First-principles data

dissociative electron attachment to gas-phase CrO2F2 yielding F⁻ and CrO2F by CCSD(T)//ωB97X-D3(BJ) (remark: not checked against measurements; some of this molecule's thresholds have a large triples correction; spin-contaminated) → thermochemical threshold energy at 0 K 1.41 eV
formation of H⁻ and neutral GeH(py) by DEA to GeH2(py) in the gas phase, py: pyridine by B2GP-PLYP-D3(BJ)//ωB97X-D3(BJ) (remark: not checked against measurements) → thermochemical threshold energy at 0 K 2.34 eV
the gas-phase dissociative electron attachment e⁻ + Te(SH) → Te⁻ + SH by CCSD(T)//ωB97X-D3(BJ) (remark: not checked against measurements) → thermochemical threshold energy at 0 K 0.32 eV
the gas-phase ion-pair formation e⁻ + BCl(OH)2 → BCl(OH)⁺ + OH⁻ + e⁻ by B2GP-PLYP-D3(BJ)//ωB97X-D3(BJ) (remark: not checked against measurements) → thermochemical threshold energy at 0 K 11.51 eV